Within r²SCAN, the (010) surface of Nb2CoSi2 (C2/m) (7.3 Å film) is found to have a ⟨d<sub>NN</sub>⟩ of 2.360 Å, a separation of the film's two opposite outermost atomic planes of 6.006 Å and a minimum interatomic distance of 2.147 Å. the Ti<sub>6</sub>N<sub>5</sub>(110) surface (C2/m, #12) (12.8 Å thin film) was studied in r²SCAN, where its ⟨d<sub>NN</sub>⟩ equals 2.004 Å, its separation of the film's two opposite outermost atomic planes equals 11.84 Å and its minimum interatomic distance equals 1.914 Å. Within GGA-PBEsol, the Cr<sub>2</sub>Pd<sub>6</sub>Ni(010) surface (Fmmm, #69) (11.1 Å thin film) (remark: not the ground state) is found to have a ⟨d<sub>NN</sub>⟩ of 2.545 Å, a separation of the film's two opposite outermost atomic planes of 9.044 Å and a minimum interatomic distance of 2.508 Å. Within r²SCAN, the (110) surface of Zr2Pt3Si4 (Cmce) (10.1 Å film) is found to have a ⟨d<sub>NN</sub>⟩ of 2.477 Å, a separation of the film's two opposite outermost atomic planes of 9.212 Å and a minimum interatomic distance of 2.327 Å. Within r²SCAN, the Ru<sub>2</sub>PtAl<sub>3</sub>(101) surface (P4/mmm, #123) (11.4 Å thin film) is found to have a ⟨d<sub>NN</sub>⟩ of 2.512 Å, a separation of the film's two opposite outermost atomic planes of 10.20 Å and a minimum interatomic distance of 2.438 Å. Within GGA-PBEsol, the (101) surface of VIr2 (I41/amd) (7.4 Å film) is found to have a ⟨d<sub>NN</sub>⟩ of 2.498 Å, a separation of the film's two opposite outermost atomic planes of 6.489 Å and a minimum interatomic distance of 2.417 Å. Within r²SCAN, the Ti<sub>4</sub>IrCu(110) surface (P4/mmm, #123) (4.2 Å thin film) is found to have a ⟨d<sub>NN</sub>⟩ of 2.494 Å, a separation of the film's two opposite outermost atomic planes of 2.193 Å and a minimum interatomic distance of 2.455 Å. Within GGA-PBEsol, the Co<sub>3</sub>Pd<sub>3</sub>Ni(11-20) surface (R3m, #160) (3.9 Å thin film) is found to have a ⟨d<sub>NN</sub>⟩ of 2.394 Å, a separation of the film's two opposite outermost atomic planes of 2.734 Å and a minimum interatomic distance of 2.181 Å. the Y<sub>2</sub>Rh<sub>2</sub>Zn(010) surface (Immm, #71) (5.8 Å thin film) was studied in r²SCAN, where its ⟨d<sub>NN</sub>⟩ equals 2.585 Å, its separation of the film's two opposite outermost atomic planes equals 4.832 Å and its minimum interatomic distance equals 2.402 Å. the BaIn<sub>2</sub>Ir<sub>4</sub>Sn<sub>4</sub>(001) surface (I-42m, #121) (9.6 Å thin film) was studied in r²SCAN, where its ⟨d<sub>NN</sub>⟩ equals 2.678 Å, its separation of the film's two opposite outermost atomic planes equals 8.713 Å and its minimum interatomic distance equals 2.548 Å. Within r²SCAN, the MgSc<sub>2</sub>Ir(110) surface (Fm-3m, #225) (11.7 Å thin film) is found to have a ⟨d<sub>NN</sub>⟩ of 2.798 Å, a separation of the film's two opposite outermost atomic planes of 10.76 Å and a minimum interatomic distance of 2.607 Å. Within r²SCAN, the LaNi<sub>4</sub>Ge<sub>2</sub>(101) surface (I4/mcm, #140) (10.5 Å thin film) is found to have a ⟨d<sub>NN</sub>⟩ of 2.418 Å, a separation of the film's two opposite outermost atomic planes of 9.515 Å and a minimum interatomic distance of 2.325 Å. An ultrathin sheet of Hf<sub>3</sub>Ti<sub>2</sub>S<sub>5</sub>Se<sub>5</sub> (Cm, #8) (thickness of 2 layers) was studied in r2SCAN+D3(BJ), where its ⟨d<sub>NN</sub>⟩ equals 2.511 Å, its thickness between the outermost atoms equals 9.369 Å and its average interlayer spacing equals 6.020 Å. the Na<sub>2</sub>CrO<sub>4</sub>(100) surface (I-42m, #121) (5.5 Å thin film) was studied in HSE, where its ⟨d<sub>NN</sub>⟩ equals 1.796 Å, its separation of the film's two opposite outermost atomic planes equals 4.284 Å and its minimum interatomic distance equals 1.621 Å. The (11-20) surface of CoNi3Cu2 (P3m1) (7.4 Å film) was studied in r²SCAN, where its ⟨d<sub>NN</sub>⟩ equals 2.383 Å, its separation of the film's two opposite outermost atomic planes equals 6.185 Å and its minimum interatomic distance equals 2.334 Å. Within HSE, the HfGeSi<sub>2</sub>O<sub>8</sub>(010) surface (Cmm2, #35) (9.5 Å thin film) is found to have a ⟨d<sub>NN</sub>⟩ of 1.770 Å, a separation of the film's two opposite outermost atomic planes of 8.685 Å and a minimum interatomic distance of 1.677 Å.